{"formula": "C₅H₃AgBrNO₃S", "sg": "#15", "xc": "r²SCAN+rVV10", "first-neighbor distance r(C–H) [Å]": 1.08, "first-neighbor distance r(C–N) [Å]": 1.34, "smallest carbon–carbon separation d_min [Å]": 1.38, "first-neighbor distance r(O–S) [Å]": 1.46, "first-neighbor distance r(C–Br) [Å]": 1.90, "first-neighbor distance r(Ag–N) [Å]": 2.24}
{"formula": "La₂Rh₄AlGe₃", "sg": "#115", "xc": "DFT-r2SCAN", "abs. cross section per particle volume (small sphere in water, 400–700 nm) [μm²/μm³]": 18, "abs. cross section per particle volume (small sphere in water, 700–1350 nm) [μm²/μm³]": 6.4}
{"formula": "Rh₅Al₂As", "sg": "#55", "xc": "DFT-r2SCAN", "EFG tensor eigenvalue V_zz for Al [×10²¹ V/m²]": 2.08, "η_Q(Al)": 0.07, "modulus of the aluminum nuclear quadrupole coupling e²Qq/h [MHz]": 7.36, "maximum aluminum nuclear quadrupole resonance (NQR) frequency [MHz]": 2.21, "EFG tensor eigenvalue V_zz for As [×10²¹ V/m²]": 9.31, "η_Q(As)": 0.14}
{"formula": "Ti₅As₃N", "sg": "#193", "xc": "DFT-r2SCAN", "formation energy [eV atom⁻¹]": -1.2}